Calculated properties

| Compound | Symmetry | System | Functional | Result | lab value |
|---|---|---|---|---|---|
| Ga₂Ag₃Te₅ | No. 5 | - | r2SCAN meta-GGA | shear modulus 10 GPa; Young's modulus 27 GPa | - |
| SbSeBr (antimony selenobromide) | No. 11 | (102̄) face | r2SCAN+D4 | ionization potential 5.95 eV | - |
| AuCu₂PS₄ | No. 121 | - | HSE06+D3 | computed band gap 2.03 eV | - |
| Nb₃Ge (niobium-germanium) | No. 1 | - | r2SCAN meta-GGA | density 8.31 g/cm³; energy above competing phases 71 meV/atom; cohesive energy 6.11 eV/atom; states at Fermi level 0.66 per eV per atom | Nb3Ge (β-W type, Pm-3n): density 8.47 g/cm³ (X-ray density) |